{"compound": "N on O's site with added F near the interface of amorphous SiO2 on amorphous InGaZnO4 (model 2)", "system": "1.5 Å into the amorphous InGaZnO4 from interface 1", "method": "HSE06", "remark": "one site in one model; one charge is only metastable; the glass itself may hold the carrier; the defect moves or rebonds away from this site; includes a wider rearrangement of the stack; an unsure charge correction; its depth differs with its charge; this method missed its lab check", "transition level above valence band of amorphous InGaZnO4 (+3/+2) [eV]": 2.64}
{"compound": "C substituting for O, with H added, near the a-Al2O3/a-InGaZnO4 interface", "system": "2.8 Å into the amorphous InGaZnO4 from interface 1", "method": "TASK", "remark": "one site in one model; the glass itself may hold the carrier; the passivant doesn't stay bonded at the defect; includes a wider rearrangement of the stack; an unsure charge correction; its depth differs with its charge; the same calculation in HSE06 missed its lab check", "transition level above valence band of amorphous InGaZnO4 (+7/+3) [eV]": 1.67}
{"compound": "extra O atom at an interstitial site near the amorphous HfO2/amorphous InGaZnO4 interface", "system": "3.8 Å into the amorphous HfO2 from interface 1, bonded to 3 Hf at charge +2, bonded to 1 Ga + 2 Hf + 1 In at charge -2", "method": "HSE06", "remark": "one site in one model; a metastable level; the defect moves or rebonds away from this site; this method missed its lab check", "transition level above valence band of amorphous InGaZnO4 (+1/0) [eV]": 1.12, "transition level below conduction band of amorphous InGaZnO4 (+1/0) [eV]": 1.51, "transition level above valence band of amorphous HfO2 (+1/0) [eV]": 0.81, "transition level below conduction band of amorphous HfO2 (+1/0) [eV]": 4.75}